Within optB88-vdW, the InN6Sc5 (100) surface [C2/m, #12] (9.6 Å thick) is found to have an E_vac − E_VBM of 3.77 eV.
Within WC, the (001) surface of lithium nitride hydride (Li4NH) [I41/a, #88] (7.4 Å thick) is found to have an E_vac − E_VBM of 2.39 eV.
the CsLiO4Te (100) surface [I-4, #82] (9.1 Å thick) was studied in DFT-PBE, where its E_vac − E_VBM equals 6.76 eV.
Within PBE+D3(BJ), a sheet of SnSSe [P-3m1] (4 layers) is found to have an E_vac − E_VBM of 5.87 eV.
the B2NP (11-20) surface [R3m, #160] (5.8 Å thick) was studied in DFT-PBEsol, where its E_vac − E_VBM equals 5.37 eV.
A (110) film of TiSnS4 (about 8 Å thick (on the ordered crystal's own axes)) was studied in DFT-r2SCAN, where its E_vac − E_VBM equals 6.32 eV.
A two-dimensional crystal of Br6GeHg was studied in HSE06@PBE, where its E_vac − E_VBM equals 7.56 eV.
A slab cut parallel to the (001) plane of hafnium(IV) oxide (HfO2) (roughly 10 Å in thickness, outermost O sites occupied by S) was studied in HSE06@PBE, where its E_vac − E_VBM equals 7.56 eV.
Within HSE06@PBE, a sheet of Bi2Te2Se [R3m] (1 layer) (remark: doubtful) is found to have an E_vac − E_VBM of 5.61 eV.
Within HSE06+D3(BJ), the (010) surface of B3AlP2As2 [Cm] (8.5 Å film) is found to have an E_vac − E_VBM of 5.55 eV.
A two-dimensional crystal of CdP2S6Sn [R-3, #148] (3L) was studied in DFT-r2SCAN, where its E_vac − E_VBM equals 5.75 eV.
A sheet of BN [P-6m2] (3 layers) was studied in HSE06@PBE, where its E_vac − E_VBM equals 6.60 eV.
Within DFT-PBEsol, a two-dimensional crystal of Ga6SSe3Te2 (remark: doubtful) is found to have an E_vac − E_VBM of 5.81 eV.
In experiments on SiC (cubic, F-43m), the ionisation energy is 7 eV (photoemission threshold). Within DFT-PBE, the (11-20) surface of carborundum (SiC) [P-6m2, #187] (10.8 Å thick) is found to have an E_vac − E_VBM of 5.06 eV.
Within DFT (LDA), a two-dimensional crystal of Sb2SnTe4 [R-3m, #166] (2L) is found to have an E_vac − E_VBM of 4.80 eV.
Within DFT-PBEsol, the (11-20) surface of HgZnSe2 [P3m1] (4.1 Å film) is found to have an E_vac − E_VBM of 5.81 eV.